Simulation summary

r2SCAN run on Be8Sn8SbAs12P3 [C2], (20-3) surface finished: surface energy = 0.87 J/m2
r²SCAN+rVV10 run on As2 Ce1 Li1 Zn1(0001) [P3m1] (remark: may be polar) finished: surface energy = 0.76 J/m2